DFT results

NbFeBC in P4/nmm, tetragonal | LDA | N(E) within ~0.2 eV of EF 0.574 states/eV per atom | spin polarization near EF -18.31 % | largest single-site spin moment (m_max) 1.386 μB
CsCl-type MnRh | HSE06 | N(E) within ~0.2 eV of EF 0.661 states/eV per atom | spin polarization near EF 46.57 % | largest single-site spin moment (m_max) 4.192 μB [experimental value: MnRh (tetragonal CuAu (L1_0) type, P4/mmm): ordered moment 2.3 μB (for Mn, 77 K, neutron diffraction)]
baddeleyite-type TaNO, at 20 GPa | r2SCAN (remark: doubtful) | hole effective mass (harmonic mean over directions) 1.406 m₀
MnZnGa4O8 in F-43m, cubic, +2% biaxial strain in (111), no Poisson relaxation | r2SCAN | largest single-site spin moment (m_max) 4.482 μB | ΔE vs. the undeformed cell 11.18 meV per atom | mean in-plane stress (negative in compression) 8.347 GPa